DFT results

* Co$_{4}$Pd$_{3}$ [#139]: PET-OMat-S (machine-learned potential) lowest optical phonon at the zone centre (negative if imaginary) 77.38 cm⁻¹
* NiAgSn$_{2}$ [#11]: PBEsol lowest optical phonon at the zone centre (negative if imaginary) 60.81 cm⁻¹
* Sr2B2SiO7 [P-421m]: SevenNet-0 (machine-learned potential) lowest optical phonon at the zone centre (negative if imaginary) 91.48 cm⁻¹
* MnRuSi$_{2}$ [#4]: PET-OMat-S (machine-learned potential) lowest optical phonon at the zone centre (negative if imaginary) 155.5 cm⁻¹
* Y$_{6}$Sc$_{2}$O [#225]: MACE-MPA-0 (machine-learned potential) lowest optical phonon at the zone centre (negative if imaginary) 50.52 cm⁻¹
* V8CrRe [C2/m]: MACE-MPA-0 (machine-learned potential) lowest optical phonon at the zone centre (negative if imaginary) 138.6 cm⁻¹
* CoPtAgCu [Pmm2]: PBEsol lowest optical phonon at the zone centre (negative if imaginary) 71.69 cm⁻¹
* WNbPt2 [Cmmm]: BLYP lowest optical phonon at the zone centre (negative if imaginary) 64.35 cm⁻¹